formula & case & theory & remark & result \\
\hline
amorphous Al2O3 with 7.2 OH per nm² & reaction O-H* + AlMe2(OiPr) → O-AlMe(OiPr)* + CH4 (AlMe2(OiPr) = isopropoxodimethylaluminium) at a full inhibitor layer of aniline (bound by aniline + OH* → C6H6N* + H2O; 4.5 per nm²), 1.11 nm² cell & rev-vdW-DF2//r²SCAN+rVV10 & not checked against measurements; one patch of a glass that a learned potential made; the slab has a lower form & apparent activation energy relative to the separated reactants 0.98 eV; reaction barrier from the adsorbed state 1.45 eV; E_TS(inhibited) − E_TS(uninhibited), each at its best site 2.58 eV; overall reaction energy, separated reactants to separated products -0.90 eV \\
cleavage of the Si–H bond in Si(OH)2F-H by aqueous HF & microsolvated by 3 extra waters, 1 mol/L etchant, associative route & ωB97M-V/SMD//B3LYP-D4 & this method missed its lab check & Δ‡G at 25 °C (greatest increase from the reactants or any preceding local minimum) 71.2 kJ mol⁻¹; log10(k_Eyring/s⁻¹) per bond at 25 °C with 1 mol/L etchant 0.3; log_10 of the per-bond second-order Eyring rate constant (M⁻¹ s⁻¹) at 25 °C in the dilute limit 0.3 \\
a-Si3N4 with 4.3 NH2/nm² and 4.3 NH/nm² & reaction N-H* + AlHMe2 → N-AlMe2* + H2 (AlHMe2 = hydridodimethylaluminium), slab cell with a surface area of 1.16 nm² & optB88-vdW//r²SCAN+rVV10 & r2SCAN+rVV10 missed its lab check on barriers; a higher saddle may lie on the way; its edge-sharing tetrahedra may be unusually reactive; one patch of a glass that a learned potential made; the slab has a lower form & reaction barrier from the adsorbed state 0.72 eV; apparent activation energy relative to the separated reactants -1.12 eV \\
Er-doped wurtzite GaN with Er on 25% of cation sites & fully relaxed, single Ga36Er12N48 SQS & r²SCAN+rVV10 & - & crystal volume per cation-sublattice site 25.26 Å3; axial ratio 1.580; average internal parameter u 0.3855 \\
reaction Rh(Cp)* → Rh(cyclo[CCHCHCHCH])* + H* on Rh(111) & - & harmonic transition-state theory on RPBE//rev-vdW-DF2 & - & lg(k_fwd/s⁻¹) at 200 °C -1.3; lg(k_fwd/s⁻¹) at 300 °C 1.2; lg(k_fwd/s⁻¹) at 400 °C 2.9; log10(k_rev/s⁻¹) at 300 °C, per site at unit coverages 6.9 \\
Ag–Sn pair (neutral atoms, isolated) & lowest electronic state found, relative to the separated-atom limit & scalar-relativistic LDA & not checked against measurements & energy relative to the separated atoms at R = 1.4 Å 44.12 eV; energy relative to the separated atoms at R = 1.5 Å 27.63 eV; energy relative to the separated atoms at R = 1.6 Å 16.73 eV; energy relative to the separated atoms at R = 1.8 Å 5.079 eV; energy relative to the separated atoms at R = 2 Å 0.195 eV; energy relative to the separated atoms at R = 2.2 Å -1.759 eV \\
the gas-phase dissociation Zn(CH2SiMe3)Cl → Zn(CH2SiMe3) + Cl & - & ωB97M-V//ωB97X-D3(BJ) & not checked against measurements & energy required to break the bond at T = 0 K 4.69 eV \\
C15 Mo2Zr & r²SCAN geometry & r²SCAN+SOC & - & ballistic conductance per unit area across the (001) plane 0.620 ×10¹⁵ S/m²; ballistic conductance per unit area across the (110) plane 0.626 ×10¹⁵ S/m²; ballistic conductance per unit area across the (111) plane 0.610 ×10¹⁵ S/m² \\